| crystal | case | theory | remark | ΔH_r at 298 K [eV] |
|---|---|---|---|---|
| overall ALD reaction Ru(CO)5(g) + 5 N2O(g) → Ru(s) + 5 CO2(g) + 5 N2(g) | - | ωB97M(2) with measured sublimation enthalpies | the same calculation in ωB97M-V missed its lab check | -16.65 |
| reaction MoOCl4(g) + 2 SiH4(g) → Mo(s) + 2 SiCl2(g) + 4 H2(g) + 1/2 O2(g) | - | ωB97M-V with measured sublimation enthalpies | this method missed its lab check | 0.91 |
| the reaction Rh(acac)3(g) + 3/2 SiH4(g) → Rh(s) + 3/2 SiH3OC(CH3)(CHC(CH3)(O))(g) + 3/2 Hacac(g) | Hacac: acetylacetone (enol), acac: acetylacetonate | ωB97M(2) with measured sublimation enthalpies | the same calculation in ωB97M-V missed its lab check | -1.03 |